Crystal  Symmetry  Theory  Result
lanthanum copper rhodium germanide LaCuRhGe2  I-4m2, #119  DFT (PBEsol)  single-crystal elastic constant C33 159.4 GPa; single-crystal elastic constant C44 48.87 GPa; unscreened plasma energy averaged over polarisation directions 4.458 eV; basal-plane Drude plasma energy ħω_p 3.858 eV; ħω_p,c 5.464 eV; product of resistivity and electron mean free path, averaged over directions 12.20 10⁻¹⁶ Ω m²
Li2MgHgSb2  P-4m2  DFT (PBEsol)  single-crystal elastic constant C33 63.63 GPa; single-crystal elastic constant C44 25.17 GPa; ν_VRH 0.268; isotropic aggregate VP 3.581 km s⁻¹; transverse acoustic velocity vT in polycrystalline form 2.015 km s⁻¹; θD^el 230.8 K
MoTi2C2Si  P6_3mc, #186  DFT (PBEsol)  single-crystal elastic constant C33 372.6 GPa; single-crystal elastic constant C44 186.8 GPa; ν_VRH 0.237; isotropic aggregate VP 8.457 km s⁻¹; transverse acoustic velocity vT in polycrystalline form 4.965 km s⁻¹; θD^el 723.7 K
gold gallium telluride AuGa5Te8  P-42m, #111  DFT (PBEsol)  single-crystal elastic constant C33 48.73 GPa; single-crystal elastic constant C44 21.03 GPa; ν_VRH 0.279; isotropic aggregate VP 3.086 km s⁻¹; transverse acoustic velocity vT in polycrystalline form 1.710 km s⁻¹; θD^el 182.7 K
strontium nickel tin germanide SrNiSnGe2  I4mm, #107  DFT (PBEsol)  single-crystal elastic constant C33 121.2 GPa; single-crystal elastic constant C44 37.55 GPa; unscreened plasma energy averaged over polarisation directions 5.079 eV; basal-plane Drude plasma energy ħω_p 5.471 eV; ħω_p,c 4.187 eV; product of resistivity and electron mean free path, averaged over directions 14.48 10⁻¹⁶ Ω m²
CdLa2PbO6  R3  DFT (PBEsol)  single-crystal elastic constant C33 98.98 GPa; single-crystal elastic constant C44 33.26 GPa; ν_VRH 0.344; isotropic aggregate VP 4.448 km s⁻¹; transverse acoustic velocity vT in polycrystalline form 2.169 km s⁻¹; θD^el 292.9 K
cesium scandium cadmium bromide CsScCdBr6  P312, #149  HSE06 hybrid DFT  single-crystal elastic constant C33 13.22 GPa; single-crystal elastic constant C44 4.48 GPa; ν_VRH 0.327; isotropic aggregate VP 2.328 km s⁻¹; transverse acoustic velocity vT in polycrystalline form 1.181 km s⁻¹; θD^el 115.6 K
ZrMo2N  P4/nmm  DFT (PBEsol)  single-crystal elastic constant C33 482.0 GPa; single-crystal elastic constant C44 91.67 GPa; ν_VRH 0.291; isotropic aggregate VP 6.922 km s⁻¹; transverse acoustic velocity vT in polycrystalline form 3.755 km s⁻¹; θD^el 521.4 K
RuNi2Ga3 intermetallic  P4/mmm, #123  DFT (PBEsol)  single-crystal elastic constant C33 302.3 GPa; single-crystal elastic constant C44 88.57 GPa; ν_VRH 0.321; isotropic aggregate VP 5.542 km s⁻¹; transverse acoustic velocity vT in polycrystalline form 2.844 km s⁻¹; θD^el 409.6 K
Mg2Zr2Ag intermetallic  I4/mmm, #139  DFT (PBEsol)  single-crystal elastic constant C33 110.0 GPa; single-crystal elastic constant C44 54.26 GPa; ν_VRH 0.291; isotropic aggregate VP 4.632 km s⁻¹; transverse acoustic velocity vT in polycrystalline form 2.513 km s⁻¹; θD^el 305.2 K
HfAu4 intermetallic  I4/m, #87  DFT (PBEsol)  single-crystal elastic constant C33 209.8 GPa; single-crystal elastic constant C44 73.96 GPa; ν_VRH 0.378; isotropic aggregate VP 3.600 km s⁻¹; transverse acoustic velocity vT in polycrystalline form 1.593 km s⁻¹; θD^el 206.6 K
CaLiBN2  I-4m2, #119  DFT (PBEsol)  single-crystal elastic constant C33 95.08 GPa; single-crystal elastic constant C44 5.24 GPa; ν_VRH 0.413; isotropic aggregate VP 6.693 km s⁻¹; transverse acoustic velocity vT in polycrystalline form 2.575 km s⁻¹; θD^el 345.5 K